DFT results

Crystal; Space group; System; Functional; Remark; Result
SrCaN₄; C2; Ba substitutional on Ca, doped with 25% barium; HSE12s+SOC; -; mean density of states in a window of roughly ±0.4 eV centred on E_F 0.363 states/eV per atom
Zr₄Sn₂CN; P3̄m1; -; PBEsol; -; "mean density of states in a window of roughly ±0.2 eV centred on E_F 0.408 states/eV per atom; G_VRH 82.51 GPa; isotropic Young's modulus in the Voigt–Reuss–Hill (VRH) scheme 208.3 GPa; elastic tensor component C11 235.9 GPa; elastic tensor component C12 86.59 GPa; elastic tensor component C13 104.2 GPa"
LuScMnFe₃C₄; C2; -; MACE-MPA-0 (machine-learned potential); -; cell volume per atom 11 A^3/atom
RuO2; P42/mnm; Mo substituting for Ru, 1 in 8; PBEsol; -; mean density of states in a window of roughly ±0.4 eV centred on E_F 0.664 states/eV per atom
CaRuPb₂O₆; P2₁/c; -; PBEsol; -; "mean density of states in a window of roughly ±0.4 eV centred on E_F 0.385 states/eV per atom; near-E_F spin polarization 10.40 %; highest spin moment of any atom 1.027 μB"
Cr2As; P4/nmm; (100) surface, 10.5 Å film; LDA; doubtful; computed band gap 0.0 eV
LaAuO₃; P2₁/m; neutral antisite La on the Au sublattice, 30-site supercell; r²SCAN+D4; -; "computed largest energy gap near the Fermi level 2.245 eV; computed ε(lowest unoccupied) − ε(highest occupied) 2.245 eV"
MgNiO₂; P6̄m2; -; PBEsol+DMFT; -; computed band gap 3.8 eV
MgCr₂Te₄; Fd3̄m; neutral vacancy on the Cr sublattice, 28-atom supercell, referenced to the pure elements; PBEsol; -; ΔE_f 1.8 eV
hexagonal LaBr₃; -; I substitutional on Br, substituted fraction x = 1/18; PBEsol; -; substitution energy E_sub 0.7 eV
NiAl; I4₁/amd; -; MS-B86bl; -; mean density of states in a window of roughly ±0.4 eV centred on E_F 0.265 states/eV per atom
PtNi₅GeSi₅; Pm; neutral antisite Pt on the Ni sublattice (next to 1 Ge and 5 Si), 24-atom supercell, referenced to the pure elements; r²SCAN+rVV10; -; ΔE_f -0.2 eV
Ta₂Mo₂S₃Se₅; P3m1; neutral antisite S on the Se sublattice (site 1 of 5), 48-site supercell; rVV10; -; mean density of states in a window of roughly ±0.4 eV centred on E_F 0.396 states/eV per atom
Ca₃CrN₃; Cmcm; -; LDA; doubtful: differences from other cells or methods may come from unequal k-meshes, smearings or other settings; highest spin moment of any atom 0.751 μB
AuCu₆Sn₅; Pm; In substitutional on Sn (site 4 of 5), substituted fraction x = 1/10; r²SCAN+SOC; doubtful: it includes the strain energy of another functional's geometry; substitution energy E_sub -0.1 eV
Sn6SiGe7; R3m; -; r²SCAN+rVV10; -; formation enthalpy 0.1 eV atom⁻¹
IrIn₂; Fm3̄m; -; r²SCAN; -; bulk modulus K 120 GPa
laurionite-type HPbOI; -; (010) face, 8.3 Å thick film; SevenNet-0 (machine-learned potential); -; γ_surf 0.2 J m-2
La₂AgSi₃; Fmmm; Y substitutional on La (next to 4 Ag and 8 Si), substituted fraction x = 1/8; PBEsol; -; mean density of states in a window of roughly ±0.4 eV centred on E_F 0.398 states/eV per atom
γ-Nb₅Si₃; -; As substitutional on Nb (8-fold site), substituted fraction x = 1/20; PET-OMat-S (machine-learned potential); -; substitution energy E_sub 2.0 eV
CaFe4Al8; C2/m; neutral B interstitial, 26-atom cell, from the pure elements; optB88-vdW; doubtful: it includes the strain energy of another functional's geometry; ΔE_f 1.5 eV
MgP₂; P4₃2₁2; -; HSE06; -; "computed largest energy gap near the Fermi level 2.150 eV; computed ε(lowest unoccupied) − ε(highest occupied) 2.150 eV"
clinopyroxene CaZnGe₂O₆; -; Ga substitutional on Ge, substituted fraction x = 1/8; HSE06; -; "computed largest energy gap near the Fermi level 2.499 eV; computed ε(lowest unoccupied) − ε(highest occupied) 1.923 eV; cell spin magnetic moment 1 μB; highest spin moment of any atom 0.795 μB"
Mg₃HgSe₄; Pmn2₁; Au substitutional on Hg, substituted fraction x = 1/4; PBEsol+U; -; "cell spin magnetic moment 0.991 μB; highest spin moment of any atom 0.239 μB"
Ru₂CoCu₄Al; R3m; Sn substitutional on Al, substituted fraction x = 1/4; PBEsol; -; "mean density of states in a window of roughly ±0.4 eV centred on E_F 0.784 states/eV per atom; near-E_F spin polarization -14.65 %; cell spin magnetic moment 9.107 μB; highest spin moment of any atom 1.610 μB"
Ti₃VC₂N₂; Cm; neutral vacancy on the N sublattice (next to 5 Ti and 1 V), 32-atom supercell, referenced to the pure elements; PBEsol; -; ΔE_f 2.4 eV
CaPt2Zn; C2/m; -; HSE06; -; mean density of states in a window of roughly ±0.4 eV centred on E_F 0.278 states/eV per atom
Mg6Rh2Pt; P-3m1; Ni substituting for Rh, 1 in 8; MACE-MPA-0 (machine-learned potential); -; substitution energy E_sub 1.0 eV
Zr₂MoN₃; C2/m; (100) face, 5.7 Å thick film; PBEsol; -; WF 3.4 eV
Hf₂TiN₂; C2/m; -; BEEF-vdW; -; formation enthalpy -1.4 eV atom⁻¹
KSrSb; P6₃/mmc; (112̄0) face, 11.5 Å thick film; MACE-MPA-0 (machine-learned potential); -; γ_surf 0.4 J m-2
Sn2Ge2SSe7; P3m1; neutral Ge-on-Se antisite (site 1 of 7), 36-atom cell, from the pure elements; mBEEF; doubtful: it includes the strain energy of another functional's geometry; ΔE_f 0.8 eV